Calculated properties

Compound  Method  Work of separation [J m⁻²]  Closest atomic contact across the interface [Å]  Interface dipole (ID) [eV]
HfSe3(101) on trigonal La2O3(01-11)  r2SCAN+rVV10  0.778  1.94  1.53